| Compound | Space group | Case | Method | Remark | Result |
|---|---|---|---|---|---|
| Li2TaNbS6 | R-3 | -1% uniaxial strain along [0001] | SevenNet-0 (machine-learned potential) | - | volume per atom 19 A^3/atom |
| cubic VPtSi | #216 | same cell size and shape as VNiSi | PBEsol | - | incompressibility 382 GPa |
| trigonal SnGe2C | #156 | - | r²SCAN+rVV10 | - | cell parameter a 3.184 Å; unit-cell parameter c 8.340 Å; theoretical density 6.258 g/cm³; nearest-neighbor distance averaged over all atoms 2.179 Å |
| HgSnBr6 | - | two-dimensional (2D) nanosheet | HSE06 | - | theoretical E_g (direct) 2.896 eV |
| rhombohedral Al2Se2Te | #160 | - | PBE+D3(BJ) | - | volume per atom 23 A^3/atom |
| tetragonal Ca2MnFeSi2 | #115 | sheared by +4.5% between the [001] and [100] axes | PBEsol | - | nearest-neighbor distance averaged over all atoms 2.532 Å; shortest Ca–X distance (X in the first shell) 2.942 Å; maximum first-shell bond length around calcium 3.158 Å |
| orthorhombic AuAg2Bi2 | #64 | +2.4% biaxial strain in (100), no Poisson relaxation | PBEsol | doubtful | electronic DOS in a window of about ±0.2 eV centered on the Fermi energy 0.427 states/eV per atom |
| monoclinic Sn3GeSi2N8 | #6 | uniaxial [010] strain of +1.5%, laterally clamped | PET-OMat-S (machine-learned potential) | - | strain energy per atom 2.952 meV per atom; uniaxial tensile stress (negative in compression) 4.413 GPa |
| HfZrSi2O8 | I-4m2 | - | SevenNet-0 (machine-learned potential) | - | ΔE_f -3.2 eV atom⁻¹ |
| TiNbMo2 | C2/m | +4.5% shear strain between [001] and [010] | PBE | - | nearest-neighbor distance averaged over all atoms 2.692 Å; shortest Ti–X distance (X in the first shell) 2.692 Å; maximum first-shell bond length around titanium 3.267 Å |
| tetragonal CoPtPdNi | #99 | - | PBE | - | magnetic moment per atom 0.8 μB per atom |
| monoclinic Pt2IrNiSi4 | #6 | - | MACE-MPA-0 (machine-learned potential) | - | G_H 82.20 GPa; Young's modulus E in the Hill approximation 215.6 GPa |
| rhombohedral Ge3SiC | #160 | - | GFN1-xTB (tight binding) | - | volume per atom 19 A^3/atom |
| orthorhombic Ba2TiSnO6 | #25 | - | PET-OMat-S (machine-learned potential) | - | volume per atom 14 A^3/atom |
| orthorhombic ErNi2Ge | #62 | - | PBE | - | cell parameter a 7.052 Å; unit-cell parameter b 6.511 Å; unit-cell parameter c 5.457 Å |
| TaNbO5 | P2/m | +1% biaxial strain in the (100) plane | SevenNet-0 (machine-learned potential) | - | volume per atom 13 A^3/atom |